DFT results

HSE06 run on monoclinic HfO2 (P21/c), Nb on Hf's site next to interstitial H, net spin 1 μB at charge -1 and 2 μB at charge -2, in a metastable form at charge -1 (remark: the pair isn't bound at some charges; such barriers missed their lab check, and real ones can be far lower) finished: classical capture barrier from the configuration-coordinate curves (electron capture at charge -1) = 0.00 eV, Marcus capture barrier (electron capture at charge -1) = 0.00 eV
HISS run on 4H-SiC, pair made of a missing carbon atom and a substitutional fluorine impurity at the carbon site, kk configuration on C sites, total magnetic moment 0 μ_B for q = +3 and 1 μ_B for q = +2, metastable configuration for q = +3 (remark: from an extrapolated curve; such barriers missed their lab check, and real ones can be far lower) finished: classical capture barrier from the configuration-coordinate curves (electron capture at charge +3) = 1.36 eV
HISS run on rutile TiO2 (P42/mnm), Pt on Ti's site, net spin 0 μB at charge 0 and 1 μB at charge -1 (remark: depends on the cell's size; the host also self-traps holes; such barriers missed their lab check, and real ones can be far lower) finished: classical capture barrier from the configuration-coordinate curves (hole capture at charge -1) = 1.05 eV
HISS run on GaN, pair made of a substitutional zinc impurity at the gallium site and a substitutional lithium impurity at the gallium site, net magnetization 1 μB (q = -2), 0 μB (q = -3) (remark: the pair isn't bound at some charges; from an extrapolated curve; such barriers missed their lab check, and real ones can be far lower) finished: classical capture barrier from the configuration-coordinate curves (hole capture at charge -3) = 1.60 eV